Simulation summary

Li6AgZn (R-3m), (10-10) surface, 6.5 Å film
functional: DFT-PBE
mean density of states in a window of roughly ±0.2 eV centred on EF: 0.386 states/eV per atom

YTaSe5S (Pm, no. 6)
functional: PBE+D3(BJ)
average volume per atom: 22.2 Å3/atom

WRu3O8 (Pmmm, no. 47), neutral O vacancy (site 4 of 4), supercell size: 24 atoms
functional: optB86b-vdW
remark: doubtful: the cells may differ in a second way, such as a distortion that only some of them made, so their differences needn't come from the stated change
mean density of states in a window of roughly ±0.4 eV centred on EF: 0.790 states/eV per atom

lanthanum yttrium oxide (P21/m, no. 11), (010) surface, d_slab = 7.5 Å
functional: DFT-PBEsol
ionization potential: 4.29 eV

Al2InGaSb4 (P-42m, no. 111)
functional: DFT-PBEsol
average volume per atom: 30.4 Å3/atom

ZnS, (110) film, about 10 Å thick, with Se for the outermost S
functional: HSE06+D3(BJ)
ionization potential: 6.32 eV

Sr3TaNb2O9 (P-3m1, no. 164)
functional: MACE-MPA-0 (machine-learned potential)
average volume per atom: 13.5 Å3/atom

CuAu-ordered Al0.5In0.5As (P-4m2, no. 115), Ga atom occupying an In lattice site, 1 in every 8 substituted
functional: mBJ
calculated largest spacing between adjacent energy levels near the Fermi level: 1.627 eV
calculated E_gap (HOMO-LUMO): 1.627 eV

KSbSe2 (P2/c), (001) surface, 12.5 Å film
functional: DFT-r2SCAN
ionization potential: 5.04 eV

zinc indium selenide (I-4, no. 82), neutral In vacancy (site 2 of 2), -1% biaxial (001) strain, 35-atom supercell, elemental reference states
functional: MACE-MPA-0 (machine-learned potential)
ΔEf: 2.54 eV

AlBNP (P3m1, no. 156), neutral interstitial H, supercell size: 36 atoms
functional: DFT-HSE06
remark: doubtful
calculated largest spacing between adjacent energy levels near the Fermi level: 1.289 eV
cell spin magnetic moment: 0.000 μB
maximum spin magnetic moment on a single atom: 0.000 μB

ordered Sn0.125Ge0.25Si0.625 (R3m, no. 160), neutral Sn vacancy, supercell size: 32 atoms
functional: DFT-HSE06
remark: doubtful
cell spin magnetic moment: 0.500 μB
maximum spin magnetic moment on a single atom: 0.058 μB

B2 MnPd, neutral Pd vacancy, Mn-rich limit, 32-atom supercell
functional: PET-OMat-S (machine-learned potential)
ΔEf: 1.32 eV

PtCu, (11-20)-oriented film, ~10 Å thick ({110} of the parent cubic lattice)
functional: RPBE
work function: 4.68 eV

CuAlTe2 (R3m), neutral Li interstitial, 28-atom cell, from the pure elements
functional: DFT-PBEsol
ΔEf: -0.51 eV

ordered W0.5Mo0.5Se2 (P-3m1, no. 164), Br atom occupying a Se lattice site (site 2 of 4), 1 in every 24 substituted
functional: PBE+D3(BJ)
energy of substitution: 1.28 eV